First-principles data

gas-phase protolysis MoH2Cp2 + (CH3)3CNH2 → MoH((CH3)3CNH)Cp2 + H2
functional: ωB97X-D3(BJ)
Mo-H distance (reacting bond in the first reactant): 1.67 Å
Mo-H Mayer bond order (reacting bond in the first reactant): 0.84
Hirshfeld charge on the Mo in the first reactant: 0.35 e
H-N distance (reacting bond in the second reactant): 1.02 Å
H-N Mayer bond order (reacting bond in the second reactant): 0.99